Calculated properties

At the r²SCAN level, samsonite (Ag4MnSb2S6) shows a 4d-projected electron count per Ag site in the occupied bands of 9.8, a centroid of the occupied Ag 4d PDOS (E_VBM = 0) of -3.67 eV, a 3d-projected electron count per Mn site in the occupied bands of 5.3, a centroid of the occupied Mn 3d PDOS (E_VBM = 0) of -2.73 eV, a 5s-projected electron count per Sb site in the occupied bands of 1.8 and a centroid of the occupied Sb 5s PDOS (E_VBM = 0) of -8.71 eV.

According to r2SCAN+rVV10, C8H16Cl2N2OPtS (P-1) has a 3p-projected electron count per Cl site in the occupied bands of 5.5 and a centroid of the occupied Cl 3p PDOS (E_VBM = 0) of -2.18 eV.

At the r²SCAN level, CsPdAlF6 (Pnma) shows a 5p-projected electron count per Cs site in the occupied bands of 5.9, a centroid of the occupied Cs 5p PDOS (E_VBM = 0) of -6.61 eV, a 4d-projected electron count per Pd site in the occupied bands of 8.3, a centroid of the occupied Pd 4d PDOS (E_VBM = 0) of -1.77 eV, a 3p-projected electron count per Al site in the occupied bands of 0.5 and a centroid of the occupied Al 3p PDOS (E_VBM = 0) of -5.89 eV.

According to r2SCAN+rVV10, C5H11NO (P21/c) has a 2p-projected electron count per C site in the occupied bands of 2.9, a centroid of the occupied C 2p PDOS (E_VBM = 0) of -3.92 eV, a 1s-projected electron count per H site in the occupied bands of 0.7, a centroid of the occupied H 1s PDOS (E_VBM = 0) of -4.55 eV, a 2p-projected electron count per O site in the occupied bands of 4.7 and a centroid of the occupied O 2p PDOS (E_VBM = 0) of -2.38 eV.